DFT results

Calculations on substitutional Bi on the Se site (BiSe) in beta-indium monoselenide (P63/mmc, No. 194) (1 in 16) with LDA (remark: doubtful) yield a total magnetic moment per cell of 0.141 μB and a highest spin moment of any atom of 0.060 μB. Calculations on a neutral vacant F site (VF) (site 1 of 4) in magnesium nickel fluoride Mg3NiF8 (P2/m, No. 10) (24-atom cell) with GGA-PBEsol yield a total magnetic moment per cell of 3.031 μB and a highest spin moment of any atom of 1.415 μB.